Simulation summary

At the HSE06 on r2SCAN geometries level, an In atom (bonded to 5 O at 2.04 to 2.22 Å) in low-density amorphous InGaZnO$_{4}$ (4.75 g/cm³) (sample 5, generated by quenching, no defect introduced) (remark: such values missed their lab check, which had only other elements; a learned potential made the glass) shows a ¹¹⁵In NQCC (C_Q) of 150 MHz.